Relaxed structures from a DFT study of a Ge dangling bond (backed by two Si and one Ge) near the interface of SiO2 on relaxed Si0.75Ge0.25(001)

They can include metastable forms and reference structures, such as a clean host or a free molecule. Learned potentials proposed many of the starting structures, and made any amorphous part.

A reaction's end (Ge24H4O72Si112, charge +1, net moment 1 μB), relaxed in HSE06:
212
Lattice="10.9898 0 0 0 10.9898 0 0.0872 0.6446 30.3031" pbc="T T T"
H 2.728 8.347 0.049
O 10.615 5.285 0.167
O 10.908 0.363 0.348
O 5.293 9.115 0.438
O 3.518 10.939 0.408
Ge 6.602 1.199 0.537
Ge 1.717 7.319 0.539
Si 4.686 4.711 0.716
Si 6.572 6.257 0.743
Si 0.952 1.534 0.821
Si 9.858 10.184 0.801
Si 9.5 4.371 0.899
Si 5.77 8.233 1.734
Si 2.738 0.401 1.804
Si 5.59 2.903 1.938
Si 2.866 5.704 1.895
Si 0.109 8.49 1.938
Si 8.194 0.212 2.059
Si 10.83 2.975 2.194
Si 8.205 5.658 2.285
Si 4.2 7.11 3.229
Si 1.533 9.83 3.232
Si 4.143 1.617 3.266
Si 1.447 4.339 3.268
Si 9.684 7.15 3.327
Si 6.943 9.668 3.276
Si 9.522 1.56 3.475
Si 6.918 4.152 3.467
Ge 5.5 0.119 4.607
Si 2.858 8.465 4.646
Ge 0.065 0.145 4.67
Si 2.8 2.973 4.667
Ge 0.051 5.698 4.679
Ge 5.494 5.659 4.683
Si 8.332 8.454 4.734
Si 8.269 2.912 4.894
Ge 6.868 1.486 6.133
Ge 1.438 1.585 6.068
Si 4.129 4.3 6.097
Si 9.68 4.319 6.122
Ge 6.943 7.044 6.078
Ge 1.462 7.101 6.061
Si 4.159 9.79 6.075
Si 9.681 9.791 6.111
Si 5.537 8.441 7.448
Si 2.813 0.174 7.457
Si 0.052 2.947 7.474
Si 5.497 2.93 7.476
Si 2.796 5.681 7.47
Si 8.308 5.669 7.489
Si 0.052 8.438 7.484
Si 8.314 11.139 7.493
Si 4.141 1.566 8.824
Si 9.663 1.571 8.809
Si 1.436 4.296 8.81
Si 6.931 4.272 8.804
Si 4.161 7.074 8.793
Si 9.652 7.068 8.821
Si 1.451 9.791 8.818
Si 6.927 9.775 8.808
Si 8.317 2.934 10.184
Si 2.806 2.953 10.187
Ge 11.011 5.645 10.192
Ge 5.522 5.663 10.173
Si 2.821 8.431 10.194
Si 8.282 8.437 10.182
Ge 0.054 11.17 10.205
Ge 5.544 11.167 10.197
Si 9.632 9.78 11.549
Ge 1.457 1.603 11.619
Ge 6.954 1.589 11.612
Si 4.15 4.295 11.575
Si 9.644 4.27 11.598
Ge 1.442 7.029 11.582
Ge 6.913 7.066 11.588
Si 4.174 9.782 11.579
Si 8.284 5.65 12.94
Si 10.974 8.397 12.889
Si 0.045 2.972 13.008
Si 5.552 3.009 12.958
Si 2.79 5.608 12.986
Si 5.503 8.423 12.982
Si 2.865 11.176 12.951
Si 8.336 11.152 12.967
Si 1.383 9.779 14.133
Si 4.258 1.597 14.291
Si 9.66 1.594 14.323
Si 4.082 7.048 14.309
Si 9.657 6.984 14.277
Si 6.975 9.742 14.279
Si 1.442 4.273 14.426
Si 6.88 4.403 14.355
Si 8.293 3.016 15.625
Si 2.641 8.419 15.561
Si 8.341 8.376 15.636
Ge 0.085 11.141 15.619
Ge 5.686 11.177 15.648
Si 2.83 2.828 15.731
Ge 0.059 5.725 15.804
Ge 5.472 5.809 15.785
Ge 3.754 10.15 16.691
Si 2.019 0.827 16.827
Si 10.12 9.346 16.834
Si 7.113 1.584 17.004
Si 0.872 7.702 16.964
Si 4.199 4.234 17.069
Si 6.898 7.247 17.133
Ge 9.759 4.127 17.173
H 10.771 3.06 17.608
O 8.347 0.97 17.917
O 7.553 6.108 18.078
H 3.949 9.746 18.142
O 3.27 5.07 18.17
O 6.321 8.381 18.174
Si 5.458 2.623 18.26
O 9.725 9.777 18.377
O 1.841 0.687 18.484
O 4.332 1.494 18.648
O 1.09 7.591 18.609
Si 8.731 5.402 18.923
Si 8.833 10.935 19.068
O 0.867 5.108 19.294
Si 2.899 1.51 19.399
O 2.244 2.963 19.369
Si 2.362 4.537 19.405
O 9.75 6.561 19.441
Si 6.457 9.051 19.646
O 6.057 3.14 19.668
Si 0.359 6.598 19.66
O 7.477 10.293 19.666
O 9.711 0.701 20.21
O 8.055 4.713 20.226
O 5.002 9.575 20.154
Si 6.607 4.197 20.737
O 2.966 4.926 20.837
O 6.983 7.982 20.755
O 3.151 1.068 20.916
O 5.529 5.392 20.852
O 3.797 7.381 20.884
O 0.748 6.91 21.187
Si 4.106 5.889 21.411
Si 4.196 8.865 21.376
Si 10.278 11.32 21.687
O 2.88 9.667 21.828
O 0.875 0.503 21.925
O 9.969 9.753 21.881
O 6.769 3.43 22.135
Si 2.453 11.211 22.095
Si 6.733 8.036 22.36
O 5.268 8.702 22.599
Si 0.432 6.653 22.747
O 9.489 1.173 22.808
O 6.843 6.547 22.947
O 4.027 5.844 23.017
O 10.921 5.165 23.137
O 10.123 7.51 23.12
O 7.832 8.927 23.112
Si 9.436 8.942 23.157
O 2.995 0.614 23.562
O 1.747 6.996 23.631
O 5.02 2.216 23.746
Si 6.367 3.08 23.654
Si 9.086 1.851 24.214
Si 3.09 6.327 24.245
O 7.517 2.153 24.268
O 9.915 3.2 24.385
Si 10.032 4.787 24.44
Si 7.037 5.873 24.403
O 6.221 4.476 24.467
O 8.596 5.514 24.549
Si 3.943 1.392 24.616
O 9.855 9.558 24.553
O 2.768 5.041 25.148
O 3.886 7.397 25.157
O 3.039 2.456 25.417
O 9.399 0.932 25.495
O 6.479 6.93 25.506
O 4.638 11.423 25.734
O 10.817 5.196 25.787
Si 10.057 10.498 25.803
O 0.662 10.632 26.018
Si 3.15 3.867 26.17
Si 5.121 7.517 26.201
O 5.218 9.058 26.688
O 4.59 4.073 26.873
Si 4.484 10.461 27.037
O 9.389 9.844 27.128
O 2.904 10.248 27.313
O 2.146 3.871 27.409
Si 10.561 5.119 27.365
Si 1.425 10.842 27.42
O 4.866 6.609 27.517
O 9.07 5.641 27.732
O 1.344 1.41 27.78
O 10.7 3.597 27.948
Si 5.127 5.086 28.003
O 0.653 6.123 28.053
Si 1.164 2.929 28.24
O 6.691 4.708 28.152
O 5.057 11.08 28.446
O 0.614 10.008 28.546
Si 10.046 9.533 28.563
Si 7.94 5.428 28.855
O 10.08 7.984 28.966
Si 0.293 6.972 29.381
O 4.426 4.936 29.459
O 7.379 6.806 29.543
H 7.411 2.393 29.62
O 9.237 10.315 29.721
O 1.53 3.002 29.809
O 8.559 4.482 30.038
Si 5.065 11.208 30.078

A reaction's end (Ge24H4O72Si112, charge +1, net moment 1 μB), relaxed in HSE06:
212
Lattice="10.9898 0 0 0 10.9898 0 0.0872 0.6446 30.3031" pbc="T T T"
H 2.727 8.338 0.046
O 10.609 5.275 0.153
O 10.915 0.36 0.333
O 5.292 9.119 0.443
O 3.519 10.944 0.407
Ge 6.608 1.204 0.549
Ge 1.717 7.313 0.548
Si 4.688 4.712 0.726
Si 6.568 6.26 0.747
Si 0.955 1.529 0.833
Si 9.864 10.184 0.797
Si 9.498 4.37 0.909
Si 5.77 8.229 1.735
Si 2.737 0.402 1.807
Si 5.594 2.904 1.942
Si 2.869 5.702 1.9
Si 0.11 8.492 1.934
Si 8.204 0.205 2.057
Si 10.83 2.97 2.19
Si 8.204 5.661 2.281
Si 4.207 7.106 3.238
Si 1.54 9.825 3.237
Si 4.148 1.612 3.271
Si 1.449 4.332 3.273
Si 9.688 7.15 3.331
Si 6.946 9.664 3.279
Si 9.528 1.554 3.481
Si 6.926 4.151 3.474
Ge 5.505 0.113 4.601
Si 2.862 8.462 4.641
Ge 0.069 0.141 4.662
Si 2.805 2.97 4.662
Ge 5.503 5.648 4.678
Ge 0.055 5.694 4.671
Si 8.341 8.453 4.729
Si 8.28 2.908 4.885
Ge 6.875 1.484 6.127
Ge 1.443 1.579 6.067
Si 4.134 4.296 6.098
Si 9.688 4.316 6.125
Ge 6.949 7.04 6.075
Ge 1.466 7.096 6.06
Si 4.164 9.785 6.078
Si 9.688 9.79 6.112
Si 2.817 0.169 7.446
Si 5.544 8.435 7.435
Si 0.062 2.944 7.463
Si 5.506 2.922 7.459
Si 2.801 5.678 7.455
Si 8.316 5.666 7.476
Si 0.059 8.434 7.469
Si 8.322 11.143 7.475
Si 4.15 1.562 8.814
Si 9.674 1.566 8.804
Si 1.448 4.292 8.805
Si 6.939 4.263 8.794
Si 4.167 7.066 8.788
Si 9.66 7.067 8.812
Si 1.457 9.784 8.814
Si 6.937 9.778 8.792
Si 8.328 2.93 10.166
Si 2.824 2.951 10.171
Ge 0.033 5.643 10.169
Ge 5.527 5.646 10.151
Si 2.83 8.425 10.179
Si 8.294 8.447 10.154
Ge 0.061 11.162 10.192
Ge 5.549 11.159 10.175
Ge 6.917 7.073 11.543
Si 9.639 9.776 11.547
Ge 1.48 1.594 11.6
Ge 6.961 1.582 11.592
Si 4.164 4.283 11.577
Si 9.659 4.267 11.577
Ge 1.45 7.023 11.573
Si 4.184 9.776 11.568
Si 8.307 5.681 12.884
Si 10.986 8.393 12.877
Si 2.88 11.168 12.94
Si 0.075 2.974 12.976
Si 5.575 2.992 12.954
Si 2.799 5.599 12.973
Si 5.508 8.403 12.954
Si 8.328 11.148 12.953
Si 1.393 9.775 14.123
Si 4.272 1.586 14.299
Si 9.707 1.568 14.282
Si 6.894 4.461 14.298
Si 4.091 7.034 14.3
Si 9.668 6.977 14.267
Si 6.994 9.696 14.259
Si 1.464 4.254 14.419
Si 8.506 3.206 15.484
Si 2.623 8.385 15.545
Si 8.345 8.345 15.641
Ge 5.617 11.043 15.621
Ge 0.095 11.128 15.617
Si 2.838 2.805 15.738
Ge 0.076 5.702 15.798
Ge 5.482 5.807 15.789
H 7.299 2.286 16
Ge 3.692 10.099 16.724
Si 2.007 0.819 16.847
Si 10.115 9.335 16.822
Si 0.862 7.692 16.963
Si 4.196 4.226 17.062
Si 6.921 1.32 17.168
Si 6.89 7.245 17.151
Ge 9.792 4.153 17.251
O 8.348 0.967 17.878
O 7.518 6.115 18.134
O 3.255 5.049 18.164
O 6.316 8.388 18.188
H 3.932 9.716 18.173
Si 5.412 2.64 18.327
O 9.725 9.778 18.368
O 1.811 0.685 18.504
O 1.088 7.614 18.611
O 4.282 1.534 18.736
Si 8.712 5.452 18.982
Si 8.844 10.933 19.062
O 0.847 5.14 19.289
Si 2.826 1.53 19.443
O 2.158 2.976 19.379
Si 2.334 4.547 19.402
O 9.745 6.607 19.46
O 7.454 10.328 19.624
O 6.117 3.163 19.671
Si 0.359 6.634 19.675
Si 6.451 9.064 19.659
O 9.707 0.712 20.198
O 4.999 9.59 20.168
O 8.066 4.753 20.289
Si 6.612 4.221 20.774
O 2.959 4.935 20.823
O 7 8.023 20.778
O 5.516 5.398 20.851
O 3.795 7.394 20.886
O 3.071 1.102 20.96
O 0.755 6.93 21.199
Si 4.092 5.899 21.416
Si 4.187 8.877 21.389
Si 10.235 11.313 21.695
O 2.87 9.678 21.833
O 9.887 9.75 21.848
O 0.828 11.453 21.974
Si 2.414 11.209 22.138
O 6.751 3.435 22.157
Si 6.725 8.046 22.387
O 5.258 8.713 22.609
O 9.429 1.171 22.795
Si 0.432 6.669 22.762
O 6.824 6.546 22.945
O 4.006 5.846 23.016
O 10.922 5.18 23.141
O 10.119 7.526 23.117
O 7.816 8.92 23.168
Si 9.422 8.952 23.164
O 2.974 0.61 23.593
O 1.745 7.015 23.644
Si 6.346 3.085 23.68
O 4.998 2.22 23.752
Si 9.064 1.855 24.215
O 7.496 2.158 24.292
O 9.9 3.203 24.341
Si 3.085 6.335 24.261
Si 10.026 4.787 24.439
Si 7.031 5.88 24.409
O 6.205 4.487 24.478
O 8.59 5.518 24.532
O 9.899 9.603 24.521
Si 3.93 1.398 24.64
O 2.759 5.048 25.155
O 3.896 7.402 25.157
O 3.027 2.469 25.426
O 9.399 0.942 25.49
O 6.484 6.946 25.503
O 4.64 11.434 25.746
O 10.804 5.176 25.79
Si 10.075 10.515 25.802
O 0.676 10.664 26.017
Si 3.143 3.878 26.187
Si 5.126 7.526 26.211
O 5.224 9.067 26.687
O 4.588 4.083 26.873
O 9.405 9.839 27.11
Si 4.49 10.468 27.053
O 2.91 10.247 27.31
O 2.143 3.884 27.425
Si 10.556 5.111 27.376
Si 1.436 10.852 27.428
O 4.871 6.612 27.517
O 9.064 5.631 27.731
O 1.367 1.418 27.789
O 10.703 3.588 27.952
Si 5.13 5.088 28.013
O 0.65 6.122 28.045
O 6.692 4.706 28.148
Si 1.169 2.933 28.26
O 0.619 10.008 28.536
O 5.063 11.086 28.454
Si 10.051 9.532 28.558
Si 7.939 5.423 28.865
O 10.085 7.982 28.953
Si 0.296 6.969 29.382
O 4.426 4.939 29.463
O 7.375 6.803 29.541
H 7.412 2.384 29.623
O 9.242 10.319 29.708
O 1.537 3.008 29.823
O 8.556 4.476 30.043
Si 5.071 11.215 30.093
